Calculated properties

When Au on Si's site next to interstitial F in diamond cubic Si [Fd-3m] (charge +1, Cs but nearly C3v symmetry, local vibrational mode: the only one found about its light atoms, mainly a stretch of Si-F) is calculated with RPBE at r2SCAN's lattice (remark: further local modes may be missing), the harmonic vibrational frequency (64-site supercell, single k-point) is 767 cm-1.
When the band of the O-H stretch of hydrogen-bonded OH bonded to Si (one mode per cell) at the reacting site after the step Hf-O-H* + HfCl4 → Hf-O-HfCl3* + HCl (earlier: HfCl4 binds at O-H and loses Cl as HCl, then H2O replaces the grafted group's Cl with OH, releasing HCl (three times)) on Q³ α-cristobalite SiO2(101) surface (4.9 SiOH nm⁻²) (cell area 1.6 nm²) is calculated with GGA-PBEsol (remark: such values missed their lab check in r2SCAN+rVV10; the product may have lower forms), the ω_harm is 3301 cm-1.